formula	system	theory	remark	first-neighbour distance of the Cu atom [Å]
Cu atom dissolved interstitially in amorphous Sc₂O₃	charge state q = +2, lowest-energy site per supercell, averaged over supercells	r2SCAN	this method missed its lab check; a learned potential made the glass	1.85